Simulation summary

the reaction SiH3Cl* → SiH3* + Cl* on Si-terminated C49-TiSi2(021) (axes a < c < b) was studied in harmonic transition-state theory on rev-vdW-DF2 (remark: this method missed its lab check on barriers; further bonds break past the saddle), where its base-10 logarithm of the forward reaction rate constant in s⁻¹ at 200 °C equals 11.9, its base-10 logarithm of the forward reaction rate constant in s⁻¹ at 300 °C equals 11.9, its base-10 logarithm of the forward reaction rate constant in s⁻¹ at 400 °C equals 11.9, its lg(k_rev/s⁻¹) at 300 °C, site-normalised, unit coverages equals 1.3 and its log10 of the reaction probability per gas-surface collision at 300 °C equals -0.9.